Within WC, Au<sub>2</sub>Hg<sub>2</sub>Pt<sub>4</sub>Zr (Imm2, No. 44) is found to have a near-Fermi-level density of states (DOS, window half-width ≈ 0.4 eV) of 0.529 states/eV per atom.
MnP-type MoAs (Pnma) was studied in WC, where its near-Fermi-level density of states (DOS, window half-width ≈ 0.4 eV) equals 0.660 states/eV per atom.
A neutral V<sub>C</sub> center in AlCo<sub>2</sub>RuC (P4/mmm, No. 123) (periodic cell with 30 atoms) was studied in r²SCAN, where its near-Fermi-level density of states (DOS, window half-width ≈ 0.4 eV) equals 0.565 states/eV per atom, its spin polarization near E<sub>F</sub> equals -48.20 %, its total spin magnetic moment of the cell equals 10.05 Bohr magnetons and its maximum site-projected spin moment equals 1.178 Bohr magnetons.
Within LDA, a neutral V<sub>Ru</sub> center in RuLaGe (P4/nmm, No. 129) (periodic cell with 24 atoms) is found to have a near-Fermi-level density of states (DOS, window half-width ≈ 0.4 eV) of 0.773 states/eV per atom.
Within rMS-RPBEl, PtSe<sub>2</sub> (platinum diselenide) (Pa-3, No. 205) is found to have a near-Fermi-level density of states (DOS, window half-width ≈ 0.4 eV) of 0.584 states/eV per atom.
Within HSE12s, Ga<sub>4</sub>ZnCu<sub>3</sub>Ca<sub>2</sub> (P-4m2, No. 115) is found to have a near-Fermi-level density of states (DOS, window half-width ≈ 0.4 eV) of 0.336 states/eV per atom.
AlAuV<sub>4</sub>C<sub>2</sub> (P-6m2, No. 187) was studied in HSE06, where its near-Fermi-level density of states (DOS, window half-width ≈ 0.4 eV) equals 0.405 states/eV per atom.
A neutral V<sub>Rh</sub> center (12-fold site) in Rh<sub>3</sub>Ge<sub>2</sub> (P-3m1, No. 164) (periodic cell with 30 atoms) was studied in SG4 (remark: doubtful), where its near-Fermi-level density of states (DOS, window half-width ≈ 0.4 eV) equals 0.331 states/eV per atom.